Simulation summary

compound & system & theory & remark & O 1s binding energy shift in the initial-state approximation, relative to the O mean in the pristine film [eV] & O 1s binding energy shift in the initial-state approximation, relative to the same atom without the defect [eV] \\
\hline
amorphous InGaZnO$_4$ (a-InGaZnO$_4$) & O atom (bonded to 2 In and 2 Ga; 3.15 Å from the defect) at an O vacancy (charge 0; the missing O was bonded to 1 In, 1 Ga and 2 Zn; nearest metals Zn at 1.5 Å, Ga at 2.0 Å, Zn at 2.3 Å, In at 2.9 Å and Ga at 3.3 Å) & r2SCAN & not checked against measurements; a learned potential made the glass; with the core hole its sign may differ & -0.16 & 0.01 \\